DFT results

| Crystal | Space group | System | Functional | Remark | Mass-weighted displacement ΔQ between the charge states (-1/-2) [amu^½ Å] | Largest displacement of an atom between the charge states (-1/-2) [Å] |
|---|---|---|---|---|---|---|
| HfZrO4 | Pc | complex of an O vacancy defect and La incorporated on the Zr sublattice (Vac_O–La_Zr), O position, neighbour shell 1 Hf + 2 Zr averaging 2.11 Å, spin moment 0 μB at q = -1, 1 μB at q = -2 | DD-r²SCAN | one charge is never the lowest (negative U) | 2.31 | 0.13 |